Simulation summary

compound, space group, functional, E_f [eV atom⁻¹]
BC₁₈OF₁₅, No. 2, r2SCAN+rVV10, -0.9
Na₂BaGeTe₄, No. 121, r2SCAN+rVV10, -1.0
Ca₃Al₂P₄, No. 15, r2SCAN meta-GGA, -1.2
Sr₂ZnIrO₆, No. 14, r2SCAN meta-GGA, -2.0
ZnB2O4, R-3, r2SCAN+rVV10, -2.3
BaMgO₂, No. 152, r2SCAN meta-GGA, -2.8
In₂SeS₂, No. 160, r2SCAN+rVV10, -0.7
Ba₃Nb₃₂VO₅₆, No. 6, r2SCAN meta-GGA, -2.7